Simulation summary

| formula | space group | case | functional | remark | result |
|---|---|---|---|---|---|
| Ga2SbP3 | P3m1, trigonal | on the lattice of Ga2AlP3 | DFT-PBEsol | - | density of states within about 0.4 eV of the Fermi level 0.241 states/eV per atom |
| La4CuIn3 | P4/mmm, tetragonal | - | PET-OMat-S (machine-learned potential) | - | shear modulus (Hill average) 18.35 GPa; Young's modulus (Hill average) 48.73 GPa; elastic constant C11 58.70 GPa; elastic constant C12 39.17 GPa; elastic constant C13 41.57 GPa; elastic constant C33 61.97 GPa |
| RhCoRu2Ni2 | Cm | at 8 GPa | DFT-PBEsol | - | lattice constant a 5.169 Å; lattice constant b 8.213 Å; lattice constant c 6.720 Å; density 11.42 g/cm³; mean distance to the nearest neighbour 2.488 Å; shortest distance from Rh to its first shell of neighbours 2.530 Å |
| Mg2GeO4 | P-3m1 | - | PBEsol+D3 | - | hole mass (harmonic mean over directions) 4.806 m_e |
| AgGaSe2O8 | C2/m | - | TPSS | - | calculated smallest direct gap 1.657 eV |
| B4P3As | I-42m | -3% uniaxial strain along [001] | DFT-PBEsol | without LO-TO splitting | top optical phonon 820 cm-1 |
| Ca4ZnO5 | I4, tetragonal | +1% biaxial strain in the (001) plane | DFT-r2SCAN | - | energy relative to the unstrained cell 1.919 meV/atom; mean in-plane stress, positive in tension 2.517 GPa |
| Sc2HfIn | P4/mmm, tetragonal | - | MS0 | - | energy of formation -0.28 eV/atom |